DFT results

DFT-HSE06 run on Na2Cu3Ge4O12 (P-1), Sb substituting for Ge (5-fold site), 1 in 8 (remark: not the ground state; doubtful: the cells may differ in a second way, such as a distortion that only some of them made, so their differences needn't come from the stated change) finished: calculated largest eigenvalue gap in the neighborhood of the Fermi level = 0.908 eV, calculated energy gap between occupied and unoccupied states = 0.521 eV
HISS run on TiSi3C4 (P3m1) finished: calculated largest eigenvalue gap in the neighborhood of the Fermi level = 1.868 eV, calculated energy gap between occupied and unoccupied states = 1.868 eV